DFT results

Q: What does rev-vdW-DF2 give for Rh(cyclo[C(CHCH<sub>3</sub>)CHCHCHCH])(chd) adsorbed on Rh(100) (chd: 1,3-cyclohexadiene) (remark: a bond is so stretched that an adsorbate may be little more than its pieces; an adsorbate's ring lies on the surface, and has nearly left its metal)?
A: The Bader charge on the adsorbate (net) is -0.31 e, the work function shift on adsorption at 1 adsorbate per 1.82 nm² is -1.09 eV and the top harmonic vibrational frequency of the adsorbed species is 3098 1/cm.

Q: What does rev-vdW-DF2 give for CH2CH2I adsorbed on Ru(0001) precovered with 2.5 acac per nm² (1.59 nm² cell, acac: acetylacetonate) (remark: an adsorbed state may be short-lived)?
A: The Bader charge on the adsorbate (net) is -0.16 e, the adsorption-induced work function change is -0.48 eV and the top harmonic vibrational frequency of the adsorbed species is 3066 1/cm.

Task: estimate the rev-vdW-DF2 result for Hf(CpH) adsorbed on Hf/N-terminated HfN(100) (remark: some starts fell apart, so it may be short-lived).
Answer: Bader charge on the adsorbate (net) -0.05 e, work function shift on adsorption at 1 adsorbate per 1.03 nm² 0.43 eV and top harmonic vibrational frequency of the adsorbed species 3136 1/cm

Q: What does rev-vdW-DF2 give for SiH<sub>3</sub>N(CH<sub>3</sub>)<sub>2</sub> adsorbed on the Si-terminated TaSi<sub>2</sub>(10-12) surface pre-covered by 7.9 Br nm⁻² (surface cell area 1.53 nm²) (remark: the surface itself rearranges; an adsorbed state may be short-lived; it may split as it lands; the layer has a lower arrangement that the search missed; may include a further rebuilding of the surface)?
A: The Bader charge on the adsorbate (net) is 0.04 e, the adsorption-induced work function change is -0.14 eV and the top harmonic vibrational frequency of the adsorbed species is 3001 1/cm.

Task: estimate the r²SCAN+rVV10 result for CF<sub>2</sub> on the bare InAs(110) surface (undissociated, 0.64 molecules/nm²) (remark: a bond of the surface opens).
Answer: Bader charge on the adsorbate (net, positive for electron loss) -0.74 e and change in vacuum level on adsorption 0.23 eV

Q: What does rev-vdW-DF2 give for adsorbed SiF<sub>2</sub>N(CH<sub>3</sub>)<sub>2</sub> on Si/Ti-terminated Ti<sub>5</sub>Si<sub>3</sub>(0001) (remark: the program warned about an electronic state)?
A: The Bader charge on the adsorbate (net) is -0.75 e, the work function shift on adsorption at 1 adsorbate per 1.44 nm² is -0.21 eV and the top harmonic vibrational frequency of the adsorbed species is 3027 1/cm.

Q: What does r²SCAN+rVV10 give for CO on fluorinated α-Al<sub>2</sub>O<sub>3</sub>(1-102) with a terminal F coverage of 8.2 nm⁻² and a bridging F coverage of 8.2 nm⁻² (undissociated, 0.82 molecules/nm²) (remark: the surface is metastable, as it has a lower form)?
A: The Bader charge on the adsorbate (net, positive for electron loss) is 0.02 e and the change in vacuum level on adsorption is -0.11 eV.

Q: What does rev-vdW-DF2 give for Al(N(CH3)2)3 adsorbed on Al-terminated RuAl(100) precovered with 1.9 acac per nm² (1.61 nm² cell, acac: acetylacetonate)?
A: The Bader charge on the adsorbate (net) is -0.52 e, the adsorption-induced work function change is 0.01 eV and the top harmonic vibrational frequency of the adsorbed species is 3163 1/cm.

Task: estimate the rev-vdW-DF2 result for SiH3CH3 adsorbed on Co/Si-terminated CoSi(100) precovered with 2.6 acac per nm² (1.56 nm² cell, acac: acetylacetonate).
Answer: Bader charge on the adsorbate (net) 0.00 e, adsorption-induced work function change 0.13 eV and top harmonic vibrational frequency of the adsorbed species 3030 1/cm

Task: estimate the r²SCAN+rVV10 result for Zr(NMe2)4 adsorbed on fluorinated bixbyite Y2O3(111), with 3.1 bridging F per nm² (undissociated, 0.52 molecules/nm²).
Answer: Bader charge on the adsorbate (net, positive for electron loss) -0.05 e and change in vacuum level on adsorption -0.12 eV

Task: estimate the rev-vdW-DF2 result for CH<sub>3</sub> on CO-precovered (9.6 nm⁻²) Si-terminated tetragonal WSi<sub>2</sub>(112) (surface cell area 1.24 nm²) (remark: the surface itself rearranges; the layer rearranges into a lower form than its reference; the layer has a lower arrangement that the search missed; the search may have missed a lower arrangement of the layer; may include a further rebuilding of the surface; the layer is metastable).
Answer: Bader charge on the adsorbate (net) -0.55 e, adsorption-induced work function change -0.24 eV and top harmonic vibrational frequency of the adsorbed species 3070 1/cm

Task: estimate the r²SCAN+rVV10 result for RuO<sub>4</sub> on Si(100)-(2×1) with each dimer atom capped by a single F (undissociated, 0.85 molecules/nm²) (remark: at best metastable, as a reacted form is lower in r2SCAN+rVV10).
Answer: Bader charge on the adsorbate (net, positive for electron loss) -0.02 e and change in vacuum level on adsorption -0.10 eV